Simulation summary

With r²SCAN, we obtain for gold on the titanium site (Au_Ti) in TiTaN2 (#141) (alloy with an ordered atomic arrangement) (remark: not checked against measurements) a dissolution energy of Au with elemental bulk Au and Ti as reference states of 7.20 eV.

With r²SCAN, we obtain for aluminum on the nitrogen site (Al_N) in Ta4N3 (#139) (ordered-vacancy NaCl-type structure, most stable of the symmetry-inequivalent sites) (remark: not checked against measurements; the ideal crystal is unstable in this method) a dissolution energy of Al with bulk Al and N2 as reference states of 7.73 eV.

Calculations on Al on Hf's site in HfB2 (P6/mmm) (rich limits set by the pure elements or spontaneous vacancies, ignoring other compounds) with PBEsol on r2SCAN geometries (remark: not checked against measurements; may not be converged with the cell's size) yield a solution energy of Al under Hf-rich conditions, relative to bulk Al of 3.58 eV and a solution energy of Al under B-rich conditions, relative to bulk Al of 0.34 eV.

With r²SCAN, we obtain for Ta on Ni's site in Ni2Si (Pnma) (the lowest of the inequivalent sites) (remark: not checked against measurements) a dissolution energy of Ta with elemental bulk Ta and Ni as reference states of 1.17 eV.

With optB86b-vdW on r2SCAN geometries, we obtain for cadmium on the titanium site (Cd_Ti) in Ti2N (#136) (remark: not checked against measurements) a dissolution energy of Cd with elemental bulk Cd and Ti as reference states of 4.11 eV.

With RPBE on r2SCAN geometries, we obtain for platinum on the molybdenum site (Pt_Mo) in Mo2C (#60) (remark: not checked against measurements) a dissolution energy of Pt with elemental bulk Pt and Mo as reference states of 1.56 eV.

Calculations on an extra Ni atom in amorphous MgSiO3 (charge +3, Fermi level at mid-gap, mean over cells' lowest sites) with r2SCAN+rVV10 on r2SCAN geometries (remark: not checked against measurements; a learned potential made the glass; charge or spin leaves the guest in some cells; the glass settled further in some cells) yield a formation energy in the Ni-rich limit (bulk Ni reference) of 4.73 eV and a solution energy relative to a free Ni atom of -0.12 eV.

Calculations on interstitially incorporated Hf in amorphous TiSi (seeded in the largest open-volume sites and relaxed, site-averaged) with r²SCAN (remark: not checked against measurements; a learned potential made the glass) yield a formation energy in the Hf-rich limit (bulk Hf reference) of -0.24 eV.

With DD-PBE0 on r2SCAN geometries, we obtain for interstitially incorporated Co in amorphous Si4O5N2 (defect charge +3, EF at mid-gap, mean over cells (lowest-energy site in each)) (remark: not checked against measurements; a learned potential made the glass; charge or spin leaves the guest in some cells; an electronic state is unsure) a solution energy relative to a free Co atom of 3.05 eV.

With optB86b-vdW on r2SCAN geometries, we obtain for lithium on the titanium site (Li_Ti) in TiC (#225) (remark: not checked against measurements) a dissolution energy of Li with elemental bulk Li and Ti as reference states of 5.99 eV.

Calculations on interstitially incorporated Rh in amorphous Ga2O3 (defect charge -1, EF at mid-gap, mean over cells (lowest-energy site in each)) with r2SCAN+rVV10 on r2SCAN geometries (remark: not checked against measurements; a learned potential made the glass; charge or spin leaves the guest in some cells) yield a formation energy in the Rh-rich limit (bulk Rh reference) of 3.18 eV and a solution energy relative to a free Rh atom of -2.61 eV.

Calculations on a fluorine interstitial (F_i) in ZrSi2 (#63) (most favorable position, F surrounded by 1 Si and 1 Zr atoms, supplied by HF decomposition with H2 evolution) with RPBE on rescaled r2SCAN geometries (remark: not checked against measurements) yield a solution energy without ZPE correction of 2.40 eV and an E_sol incl. r2SCAN ZPE of 2.36 eV.